DFT results

Q: What does HSE give for Cd substituting for Zn (site 1 of 3) in HgZn2O3 in Fdd2 (1 in 8) (remark: doubtful)?
A: The calculated widest gap near the Fermi level is 0.834 eV.

Q: What does r²SCAN give for neutral Al on the Ti site (Al_Ti) in TiAl2 in Pmmn, orthorhombic (24-atom cell, Al-rich growth conditions)?
A: The defect formation energy is -0.5 eV.

Q: What does LDA give for In substituting for Zn in MgCdZn2Te4 in Amm2 (1 in 8) (remark: doubtful: it includes the strain energy of another functional's geometry)?
A: The substitution energy is 1.0 eV.

Task: estimate the DD-r2SCANH result for a substitutional Se impurity at the Ga site (Se_Ga) in Ga2S2Te in I4_1md, tetragonal (1/12 substitution).
Answer: calculated widest gap near the Fermi level 1.576 eV, calculated gap between filled and empty levels 1.035 eV, net spin moment of the cell 1 μB and largest spin moment on one atom 0.308 μB

Q: What does r2SCAN+SOC give for a substitutional Hf impurity at the Nb site (Hf_Nb) in ordered Ta0.8Nb0.2W in P4/mmm, tetragonal (1/4 substitution)?
A: The density of states within about 0.4 eV of the Fermi level is 0.788 states/eV per atom.

Q: What does r²SCAN give for the (001) surface of Nb2VAu2 in I4/mmm (22.8 Å film)?
A: The surface energy is 1.5 J/m2.

Q: What does rVV10 give for TaW3S2Se6 in P-6m2, hexagonal?
A: The density of states within about 0.4 eV of the Fermi level is 0.189 states/eV per atom.

Task: estimate the HSE result for a (110)-oriented surface of ordered Ba0.8Sr0.2Zn in P4/mmm, tetragonal (film thickness 5.6 Å).
Answer: work function 2.4 eV

Task: estimate the GGA-PBEsol result for a (110)-oriented surface of HfPd2In in P4/mmm, tetragonal (film thickness 4.7 Å).
Answer: calculated band gap 0.0 eV
As measured, bulk HfPd2In (Heusler, Fm-3m) has a band gap of 0 eV (a metal, no gap).

Q: What does GGA-PBEsol give for a neutral vacant N site (Va_N) (site 1 of 2) in Ga4N3P in I-42m, tetragonal (pure-element reservoirs, 32-atom supercell)?
A: The defect formation energy is 2.9 eV.

Q: What does HSE give for BaSrSn2F12 in R-3m?
A: The density is 4.858 g/cm³, the mean distance to the nearest neighbour is 2.070 Å, the lattice constant a is 7.435 Å, the lattice constant c is 14.79 Å, the mean distance from Ba to its 12 nearest neighbours is 2.906 Å and the mean distance from Sr to its 12 nearest neighbours is 2.760 Å.

Task: estimate the HSE result for the (101) surface of Ca2MgCu4 in I4/mcm (12.0 Å film) (remark: doubtful: it includes the strain energy of another functional's geometry).
Answer: surface energy 0.8 J/m2

Q: What does GGA-PBEsol give for a substitutional Cd impurity at the In site (Cd_In) (next to 6 Cu) in CoCuIn2 in P6/mmm, hexagonal (1/18 substitution)?
A: The substitution energy is 0.2 eV.

Task: estimate the GGA-PBEsol result for a (10-10)-oriented surface of KFeMo2O8 in P-3m1, trigonal (film thickness 4.9 Å) (remark: doubtful).
Answer: work function 4.8 eV

Q: What does GGA-PBEsol give for a substitutional Au impurity at the Ni site (Au_Ni) in Ru2Ni in Cmcm, orthorhombic (1/12 substitution)?
A: The density of states within about 0.4 eV of the Fermi level is 1.102 states/eV per atom.

Q: What does r²SCAN give for W2MoGe3Si3 in I4mm, tetragonal?
A: The energy of formation is -0.1 eV/atom.

Task: estimate the MACE-MPA-0 (machine-learned potential) result for the neutral O interstitial (O_i) in NaAgF4 in I4/mcm, tetragonal (pure-element reservoirs, 24-atom supercell).
Answer: defect formation energy 1.8 eV

Task: estimate the HSE result for Y6ZnTe3S2 in C2/m.
Answer: density of states within about 0.4 eV of the Fermi level 0.330 states/eV per atom

Task: estimate the r²SCAN result for the (100) surface of TaPd3 in Pmmn (6.8 Å film).
Answer: work function 4.8 eV

Task: estimate the mTASK result for an atomically thin sheet of Hf2SnS4Se2 in Cm, monoclinic (2-layer-thick film).
Answer: calculated smallest direct gap 2.221 eV

Q: What does r²SCAN give for Zn8InGa3Mg4 in P-1?
A: The density of states within about 0.4 eV of the Fermi level is 0.311 states/eV per atom and the energy of mixing from Zn2GaMg and Zn2InMg in the C2/m structure is 7.199 meV/atom.

Task: estimate the LDA result for a substitutional Bi impurity at the Hg site (Bi_Hg) in cinnabar HgTe (1/12 substitution).
Answer: calculated gap between filled and empty levels 0.000 eV

Q: What does r2SCAN+rVV10 give for a (001)-oriented surface of monoclinic GeO2 in P2_1/c, monoclinic (film thickness 7.0 Å)?
A: The calculated smallest direct gap is 2.935 eV.
Experiment gives bulk GeO2 (rutile, P42/mnm) a band gap of 4.68 eV.

Task: estimate the PET-OMat-S (machine-learned potential) result for In2Cu2Hf2SeS5 in Pm.
Answer: bulk modulus 38 GPa

Q: What does GGA-PBEsol give for spinel Sn3N4 in Fd-3m?
A: The calculated band gap is 0.5 eV.
When it is measured, the band gap is 1.6 eV (γ, spinel, direct, approximate).

Q: What does r²SCAN give for a substitutional Sb impurity at the Ge site (Sb_Ge) in Hf3GeN2 in P6_3/mmc, hexagonal (with 25% antimony)?
A: The lattice constant a is 3.198 Å, the lattice constant c is 19.17 Å, the mean distance from the doped site to its 12 nearest neighbours is 3.089 Å and the change in volume per atom is 1.739 %.

Q: What does GGA-PBEsol give for a (110)-oriented surface of Co2CuAl3 in P4/mmm, tetragonal (film thickness 8.0 Å)?
A: The density of states within about 0.2 eV of the Fermi level is 0.611 states/eV per atom.

Q: What does HSE12s give for Ru4Cu3Al7 in P4/mmm?
A: The elastic constant C33 is 254.6 GPa, the elastic constant C44 is 108.3 GPa and the Poisson's ratio (Hill average) is 0.251.

Task: estimate the GGA-PBEsol result for Sc2Cu2Sn in P4/mbm, tetragonal.
Answer: energy of formation -0.5 eV/atom

Q: What does PET-OMat-S (machine-learned potential) give for a substitutional Ag impurity at the In site (Ag_In) in Zr3ZnIn2 in P4/mmm, tetragonal (1/18 substitution)?
A: The substitution energy is 0.4 eV.

Task: estimate the vdW-DF2 result for a substitutional Pb impurity at the vanadium site (Pb_V) (4-fold site) in β-V2O5 (1/8 substitution).
Answer: net spin moment of the cell 1 μB and largest spin moment on one atom 0.659 μB

Q: What does HSEsol give for a (001) surface slab of HfSnO4 (≈10-Å-thick layer with the outermost O substituted by Se, indices in the ordered crystal's lattice basis)?
A: The calculated band gap is 0.8 eV.